crystal	space group	case	functional	result
Ga1 N1 Ti2	P6₃/mmc	(101̄2) face	r2SCAN	work function 3.56 eV
Ag2 Hg1 S1 Se3 Si1	Cm	-	r²SCAN+rVV10	shear modulus 11 GPa; Young's modulus 31 GPa
Pd6 Sn5	C2/c	-	r2SCAN	formation energy -0.48 eV per atom
N2 O1 Zr2	C2/m	(4 0 1̄) face	r2SCAN	surface energy 1.36 J/m²
Li47 Mo1 O24	Pm	-	HSE06	calculated band gap 2.67 eV
Mg1 Re3 Y2	P6₃/mmc	-	r2SCAN	shear modulus 53 GPa; Young's modulus 143 GPa
Lu2 Sc1 Si2	P4/mbm	-	r2SCAN	density 7.19 g/cm³; energy above competing phases 13 meV/atom; cohesive energy 5.19 eV/atom; states at Fermi level 0.63 per eV per atom
Ir4 Mn1 Re3	Pmm2	-	r2SCAN	spin polarisation of the current, negative for the minority spin 0.00 %; lowest plasma frequency of any direction 3.11 eV; highest plasma frequency of any direction 3.52 eV; resistivity times mean free path 14.8 10⁻¹⁶ Ω m²; resistivity times mean free path, along the best axis 12.8 10⁻¹⁶ Ω m²; resistivity times mean free path, along the worst axis 17.7 10⁻¹⁶ Ω m²
LiGdZn2N16H32Cl8	P2/m	-	HSE06	calculated band gap 5.12 eV
Ag1 Cl3 Ga1 H2 Si3	P1̄	-	r2SCAN	volume 21.1 Å³ per atom
Ca1 F4 Mn1	P4/mmm	-	r²SCAN+U	magnetic moment 0.00 μB per atom
Be3 Co2 Ni1	P3̄m1	Hᵢ	r2SCAN	binding energy of one added H atom -0.28 eV; volume that one added H atom takes up 2.5 Å³; change of the cell's net moment with one H atom added 0.09 μB